1. 3C-SiC (space group F-43m), Ca on Si's site, charge +1, 3 unpaired electrons, no free-carrier scattering: PBEsol (partly with r2SCAN force constants) + T-matrix and Boltzmann transport (remark: the same calculation in r2SCAN missed its lab check on dopants that give free carriers; the defect's scattering is probably a little low; leaves out scattering by the defect's spin or reorientation; may not be converged in the phonon mesh; from a small supercell, whose images affect the defect strongly) phonon thermal conductivity at room temperature and a defect density of 1 × 10¹⁷ cm⁻³ 478 W m-1 K-1, lattice thermal conductivity κ_L (300 K, 1e18 defects/cm³) 450 W m-1 K-1, lattice thermal conductivity κ_l (300 K, 1e19 defects/cm³) 354 W m-1 K-1, κ_latt(300 K) at a defect concentration of 1×10²⁰ cm⁻³ 177 W m-1 K-1